DFT results

r2SCAN+D3(BJ)-ATM gives the Zn-Ir-Al compound Zn5Ir6Al in Immm, #71 a mean density of states in a window of roughly ±0.4 eV centred on E_F of 0.654 states/eV per atom.
PET-OMAD-S (machine-learned potential) predicts that TlSbSeTe in R3m, #160 has a lowest q = 0 optical phonon frequency ν_opt (minus sign if imaginary) of 49.65 cm^-1.